Q: What does WC give for a (010)-oriented Y6GeTe3Se2 surface [C2/m, monoclinic] (film thickness 12.4 Å)?
A: The vacuum work function is 2.6 eV.

Task: estimate the DFT (LDA) result for a (100)-oriented MgNiSn2 surface [Cmmm, orthorhombic] (film thickness 11.5 Å).
Answer: vacuum work function 4.3 eV

Q: What does DFT-r2SCAN give for a (110)-oriented La2CoPtGe4 surface [Amm2, orthorhombic] (film thickness 7.6 Å) (remark: doubtful)?
A: The vacuum work function is 3.7 eV.

Task: estimate the DFT-HSE06 result for a (001)-oriented ScTiNi surface [Pnma, orthorhombic] (film thickness 3.7 Å).
Answer: vacuum work function 2.7 eV